Q: What does optB86b-vdW give for the Pt₂SnBi (112̄0) surface (space group P6̄m2, no. 187) (film 6.4 angstroms in thickness) (remark: doubtful: it includes the strain energy of another functional's geometry)?
A: The surface energy is 1.1 J/m2.

Task: estimate the r²SCAN result for Na₅HCl₄ (space group I4/mmm, no. 139).
Answer: volume 21 Å³/atom

Q: What does HISS give for Ti₂Cu₂Al₁₁Ga (space group P1, no. 1) (widely separated impurity pair)?
A: The density of states within about 0.4 eV of the Fermi level is 0.226 states/eV per atom.

Q: What does r²SCAN+D3(BJ)-ATM give for the BaI₄ (100) surface (space group P1̄, no. 2) (film 23.0 angstroms in thickness) (remark: doubtful: it includes the strain energy of another functional's geometry)?
A: The surface energy is 0.2 J/m2.

Task: estimate the GGA-PBEsol result for SrPbZr₂Se₆ (space group Pmn2₁, no. 31).
Answer: energy of formation -1.3 eV/atom

Task: estimate the r²SCAN+D3(BJ) result for Ir₄SeO₇ (space group R3̄, no. 148) (two dopants in close proximity).
Answer: density of states within about 0.4 eV of the Fermi level 0.576 states/eV per atom

Task: estimate the r²SCAN result for the Cs₂PdTe₂ (010) surface (space group Immm, no. 71) (film 12.3 angstroms in thickness).
Answer: surface energy 0.4 J/m2

Q: What does GGA-PBEsol give for IrCo₃Ni (space group Cm, no. 8)?
A: The net moment is 1.2 μB/atom.